DFT results

Within DFT-r2SCAN, Cu (space group Fm-3m) (under (110)[001] shear, all other stress components relaxed) (remark: past the first instability in r2SCAN) is found to have an effective elastic constant of the slowest sound wave at shear strain γ = 21% of -9.5 GPa and an effective elastic constant of the slowest sound wave at shear strain γ = 24.5% of -16.4 GPa.
Within DFT-r2SCAN, Si (space group Fd-3m) (stretched along [100] with all other stress components relaxed to a constant 2 GPa hydrostatic tension, stress and strain in excess of their hydrostatic values) is found to have a smallest Christoffel matrix eigenvalue ρv² over all directions at 25% tensile strain of 11.5 GPa.
Rh (space group Fm-3m) ([100] tensile test at a constant confining pressure of 8 GPa, other stresses relaxed, stress and strain measured from the hydrostatically compressed state) was studied in DFT-r2SCAN (remark: run without spin, though a magnetic state lies lower at the highest stress), where its smallest Christoffel matrix eigenvalue ρv² over all directions at 10% tensile strain equals 84.0 GPa.
Within DFT-r2SCAN, Au (space group Fm-3m) (in shear on (110) along [001], other stresses relaxed) is found to have an effective elastic constant of the slowest sound wave at shear strain γ = 7% of 0.3 GPa.
Al2Pt (space group Fm-3m) (CaF2-type, under uniaxial tensile stress along [110]) was studied in DFT-r2SCAN (remark: past the first instability in r2SCAN), where its smallest Christoffel matrix eigenvalue ρv² over all directions at 20% tensile strain equals -5.2 GPa.
NiSi (space group Pnma) (MnP-type structure, axes b < a < c, in biaxial tension in (010), equal strains in the plane, free along its normal) was studied in DFT-r2SCAN, where its ρv² of the softest acoustic branch as q → 0 (ε_biaxial = 2.5%) equals 13.2 GPa.
AlRu (space group Pm-3m) (under (110)[1-11] shear, all other stress components relaxed) was studied in DFT-r2SCAN (remark: past the first instability in r2SCAN), where its effective elastic constant of the slowest sound wave at shear strain γ = 21% equals 34.1 GPa and its effective elastic constant of the slowest sound wave at shear strain γ = 24.5% equals 10.6 GPa.
Within DFT-r2SCAN, SiC (space group P63mc) (polytype 4H, unconfined compression, loading axis [2-1-10]) is found to have a stiffness of the softest long-wavelength acoustic mode at 12% compressive strain of 74.3 GPa and a stiffness of the softest long-wavelength acoustic mode at 16% compressive strain of 20.8 GPa.
WSi2 (space group I4/mmm) (C11b structure, under a constant hydrostatic pressure of 8 GPa, in shear on (110) along [1-11], other stresses relaxed, stress and strain counted from the hydrostatic state) was studied in DFT-r2SCAN, where its effective elastic constant of the slowest sound wave at shear strain γ = 21% equals 42.0 GPa.
Nb (space group Im-3m) (stretched along [110], otherwise unconstrained) was studied in DFT-r2SCAN (remark: the structure may change to another form before the highest stress), where its smallest Christoffel matrix eigenvalue ρv² over all directions at 7.5% tensile strain equals 13.1 GPa and its smallest Christoffel matrix eigenvalue ρv² over all directions at 12.5% tensile strain equals 1.0 GPa.
Within DFT-r2SCAN, InAs (space group F-43m) (stretched along [111], otherwise unconstrained) is found to have a smallest Christoffel matrix eigenvalue ρv² over all directions at 15% tensile strain of 11.4 GPa.
W (space group Im-3m) (in tension along [110], other stresses relaxed) was studied in DFT-r2SCAN (remark: past the first instability in r2SCAN), where its smallest Christoffel matrix eigenvalue ρv² over all directions at 22.5% tensile strain equals -18.7 GPa.
Pt (space group Fm-3m) (under (001)[100] shear, all other stress components relaxed) was studied in DFT-r2SCAN (remark: a lower, probably false magnetic state was set aside), where its effective elastic constant of the slowest sound wave at shear strain γ = 4.4% equals 4.3 GPa.
BN (space group F-43m) (in tension along [100], other stresses relaxed) was studied in DFT-r2SCAN (remark: past the first instability in r2SCAN), where its smallest Christoffel matrix eigenvalue ρv² over all directions at 27.5% tensile strain equals -560.7 GPa, its smallest Christoffel matrix eigenvalue ρv² over all directions at 30% tensile strain equals -665.1 GPa and its smallest Christoffel matrix eigenvalue ρv² over all directions at 35% tensile strain equals -109.3 GPa.
Within DFT-r2SCAN, CeO2 (space group Fm-3m) (fluorite-type structure, in tension along [110], other stresses relaxed) is found to have a smallest Christoffel matrix eigenvalue ρv² over all directions at 10% tensile strain of 31.4 GPa and a smallest Christoffel matrix eigenvalue ρv² over all directions at 12.5% tensile strain of 23.6 GPa.
Within DFT-r2SCAN, Ta (space group Im-3m) (one-dimensional strain normal to (110), laterally clamped) (remark: past the first instability in r2SCAN) is found to have a smallest Christoffel matrix eigenvalue ρv² over all directions at 9% tensile strain of 23.9 GPa, a smallest Christoffel matrix eigenvalue ρv² over all directions at 12% tensile strain of 6.4 GPa, a smallest Christoffel matrix eigenvalue ρv² over all directions at 18% tensile strain of 2.5 GPa and a smallest Christoffel matrix eigenvalue ρv² over all directions at 27% tensile strain of -1.5 GPa.
Ir (space group Fm-3m) (stretched along [211], otherwise unconstrained) was studied in DFT-r2SCAN (remark: past the first instability in r2SCAN), where its smallest Christoffel matrix eigenvalue ρv² over all directions at 7.5% tensile strain equals 106.4 GPa and its smallest Christoffel matrix eigenvalue ρv² over all directions at 12.5% tensile strain equals 8.9 GPa.
Within DFT-r2SCAN, C (space group Fd-3m) (under (110)[1-10] shear, all other stress components relaxed) is found to have an effective elastic constant of the slowest sound wave at shear strain γ = 35% of 81.2 GPa.
Ga2O3 (space group C2/m) (β-gallia-type structure, axes b < c < a, β = 104°, in tension along [100], other stresses relaxed) was studied in DFT-r2SCAN, where its smallest Christoffel matrix eigenvalue ρv² over all directions at 10% tensile strain equals 5.6 GPa.
Within DFT-r2SCAN, GaN (space group P63mc) (wurtzite phase, under uniaxial tensile stress in the [10-10] direction) is found to have a smallest Christoffel matrix eigenvalue ρv² over all directions at 17.5% tensile strain of 43.0 GPa.
Within DFT-r2SCAN, Ru (space group P63/mmc) (stretched along [0001] with all other stress components relaxed to a constant 2 GPa hydrostatic tension, stress and strain in excess of their hydrostatic values) (remark: past the first instability in r2SCAN) is found to have a smallest Christoffel matrix eigenvalue ρv² over all directions at 7.5% tensile strain of 119.7 GPa, a smallest Christoffel matrix eigenvalue ρv² over all directions at 10% tensile strain of 96.7 GPa and a smallest Christoffel matrix eigenvalue ρv² over all directions at 15% tensile strain of 36.6 GPa.
Within DFT-r2SCAN, GaAs (space group F-43m) (stretched along [211], otherwise unconstrained) is found to have a smallest Christoffel matrix eigenvalue ρv² over all directions at 15% tensile strain of 14.5 GPa.
Within DFT-PBEsol, Ni (space group Fm-3m) (under (001)[100] shear, all other stress components relaxed) is found to have an effective elastic constant of the slowest sound wave at shear strain γ = 10.5% of 13.2 GPa.
Within DFT-r2SCAN, CoSi2 (space group Fm-3m) (fluorite-type structure, in shear on (111) along [-1-12], other stresses relaxed) is found to have an effective elastic constant of the slowest sound wave at shear strain γ = 7% of 37.1 GPa and an effective elastic constant of the slowest sound wave at shear strain γ = 10.5% of 25.8 GPa.
Within DFT-r2SCAN, MoSi2 (space group I4/mmm) (C11b-type, sheared along [100] on the (011) plane, remaining stresses relaxed to zero) (remark: past the first instability in r2SCAN) is found to have an effective elastic constant of the slowest sound wave at shear strain γ = 17.5% of 19.9 GPa.
Within DFT-r2SCAN, InP (space group F-43m) (one-dimensional strain normal to (110), laterally clamped) is found to have a smallest Christoffel matrix eigenvalue ρv² over all directions at 21% tensile strain of 8.5 GPa.
Within DFT-r2SCAN, Al2O3 (space group R-3c) (corundum lattice, sheared along [0-111] on the (01-12) plane, remaining stresses kept at zero) is found to have an effective elastic constant of the slowest sound wave at shear strain γ = 17.5% of 38.0 GPa.
Within DFT-r2SCAN, Al (space group Fm-3m) (in shear on (001) along [110], other stresses relaxed) (remark: past the first instability in r2SCAN) is found to have an effective elastic constant of the slowest sound wave at shear strain γ = 21% of 0.8 GPa.